the transition state of the gas-phase ligand exchange MoH2Cp2 + SiCl4 → MoHCp2Cl + SiHCl3, singlet path by ωB97X-D3(BJ) -> imaginary-mode wavenumber (magnitude) 243 cm-1, Hirshfeld group charge Q of the atoms originating from the first reactant 0.54 e
transition state of the gas-phase protolysis CrO2Cl2 + CH3CH(CH3)OH → CrO2(CH3CH(CH3)O)Cl + HCl, singlet path by ωB97X-D3(BJ) -> imaginary-mode wavenumber (magnitude) 779 cm-1, Hirshfeld group charge Q of the atoms originating from the first reactant -0.14 e